Calculated properties

Calculations on Ti3ZrSi4 (Pmmm, no. 47) (-0.8% biaxial strain parallel to (010)) with DFT (PBEsol) yield a density of states within about 0.2 eV of the Fermi level of 0.583 states/eV per atom, an energy relative to the unstrained cell of 1.395 meV/atom and a mean in-plane stress, positive in tension of -1.685 GPa.
Calculations on TiMoCu6 (Pmm2) with DFT (PBEsol) yield a density of states within about 0.2 eV of the Fermi level of 0.437 states/eV per atom.
Calculations on Li3Au (Fm-3m) with DFT (PBEsol) yield a density of states within about 0.2 eV of the Fermi level of 0.328 states/eV per atom, a mean Fermi velocity of 7.235 10⁵ m/s, a shear modulus (Hill average) of 10.94 GPa, a Young's modulus (Hill average) of 29.91 GPa, an elastic constant C11 of 39.79 GPa and an elastic constant C12 of 36.41 GPa.
Calculations on hcp zinc metal (P63/mmc, no. 194) with DFT (PBE) yield a density of states within about 0.2 eV of the Fermi level of 0.195 states/eV per atom and a mean Fermi velocity of 14.62 10⁵ m/s.
Calculations on HfTiGe2 (Amm2, no. 38) (+3% biaxial (001) strain at constant perpendicular cell length) with DFT (PBE) yield a density of states within about 0.2 eV of the Fermi level of 0.533 states/eV per atom, an energy relative to the unstrained cell of 29.21 meV/atom and a mean in-plane stress, positive in tension of 8.253 GPa.
With DFT (PBEsol), we obtain for Zr2WMoN4 (Cm, no. 8) (+1% biaxial strain parallel to (001)) a density of states within about 0.2 eV of the Fermi level of 0.294 states/eV per atom, an energy relative to the unstrained cell of 4.276 meV/atom and a mean in-plane stress, positive in tension of 6.316 GPa.
Calculations on Co (cobalt metal) (I4/mmm, no. 139) with PBEsol+SOC yield a density of states within about 0.2 eV of the Fermi level of 1.232 states/eV per atom, a mean Fermi velocity of 3.518 10⁵ m/s and a largest spin moment on one atom of 1.739 μB. Experimentally, Co (phase not stated) has an ordered moment of 1.71 μB (for Co, spin moment, 3d plus 4s, neutron diffraction).
With r2SCAN meta-GGA, we obtain for WMoSb2 (P-6m2) (+1.6% biaxial strain in the (10-10) plane, other dimensions held) a density of states within about 0.2 eV of the Fermi level of 0.453 states/eV per atom and a mean Fermi velocity of 5.606 10⁵ m/s.